We ran PBEsol+D3(BJ) on Li3Ag3Sn2 (Pmm2) and found that its density of states within about 0.2 eV of the Fermi level is 0.265 states/eV per atom. We ran r²SCAN+rVV10 on alpha-SnO (P4/nmm) (-2% biaxial strain in the (001) plane) and found that its density of states within about 0.2 eV of the Fermi level is 0.054 states/eV per atom. When Ag (R-3m) (uniaxially strained by +3% along [1-100]) is calculated with PBEsol, the density of states within about 0.2 eV of the Fermi level is 0.276 states/eV per atom, the mean Fermi velocity is 13.14 10⁵ m/s and the uniaxial stress, positive in tension is 2.811 GPa. We ran PBE on KGeAsCl2 (P-6m2) and found that its density of states within about 0.2 eV of the Fermi level is 1.172 states/eV per atom. When ScGaAl2As4 (P4/mmm) is calculated with PBE, the density of states within about 0.2 eV of the Fermi level is 0.335 states/eV per atom. When WGeSi (I4mm) is calculated with r2SCAN, the density of states within about 0.2 eV of the Fermi level is 0.123 states/eV per atom. We ran r2SCAN on IrPtAl2 (P4/mmm) and found that its density of states within about 0.2 eV of the Fermi level is 0.377 states/eV per atom and its mean Fermi velocity is 5.623 10⁵ m/s. When PbSi9 (I-4m2) is calculated with vdW-DF-cx (remark: doubtful), the density of states within about 0.2 eV of the Fermi level is 0.071 states/eV per atom. We ran PBEsol on W2MoTaN4 (P3m1) (uniaxially strained by -2.4% along [1-100]) and found that its density of states within about 0.2 eV of the Fermi level is 0.311 states/eV per atom, its energy relative to the unstrained cell is 10.39 meV/atom and its uniaxial stress, positive in tension is -13.95 GPa. When γ-TiCu ((110) biaxial strain, ε = +1.5%) is calculated with LDA, the density of states within about 0.2 eV of the Fermi level is 0.589 states/eV per atom, the mean Fermi velocity is 3.963 10⁵ m/s and the energy relative to the unstrained cell is 4.641 meV/atom. When La2RuAlO6 (Fm-3m) is calculated with r2SCAN, the density of states within about 0.2 eV of the Fermi level is 0.437 states/eV per atom. When Cu2Sb (P4/nmm) (uniaxially strained by -1.5% along [110]) is calculated with r2SCAN, the density of states within about 0.2 eV of the Fermi level is 0.272 states/eV per atom, the energy relative to the unstrained cell is 0.964 meV/atom and the uniaxial stress, positive in tension is -1.363 GPa.